DFT results

When the etch step (*O)3SiF + H2(g) → (*O)2SiHF + *OH (H2 breaking the Si-O back bond) on hydroxylated α-cristobalite SiO₂(101) (4.9 OH/nm², single silanols) (computational cell spanning 1.63 nm² in the surface plane) is calculated with HSE06-D3(BJ)//r2SCAN+rVV10, the calculated initial thin-slab band gap including surface states is 7.75 eV, the slab HOMO energy vs. vacuum before the reaction step is -9.15 eV, the slab LUMO energy vs. vacuum before the reaction step is -1.40 eV, the calculated HOMO–LUMO gap of the thin slab at the transition state, including surface states is 7.75 eV and the calculated E_g of the thin slab with adsorbed products, surface states included is 7.69 eV.
When the etch step (*Si)2(*SiF)SiF + H2O(g) → (*Si)2(*SiF)Si(OH) + HF(g) (H2O replacing F) on F-terminated Si(100)-(2×1) (one F per dimer atom) (computational cell spanning 1.18 nm² in the surface plane) is calculated with HSE06-D3(BJ)//r2SCAN+rVV10 (remark: its k-points omit Γ, so the gap may be too wide), the calculated initial thin-slab band gap including surface states is 1.88 eV, the slab HOMO energy vs. vacuum before the reaction step is -7.12 eV, the slab LUMO energy vs. vacuum before the reaction step is -5.24 eV, the calculated HOMO–LUMO gap of the thin slab at the transition state, including surface states is 1.88 eV, the calculated thin-slab band gap including surface states after the reaction step and removal of any gaseous product is 1.88 eV and the top of the slab's occupied states relative to vacuum at the end of the step, with any evolved gas removed is -6.76 eV.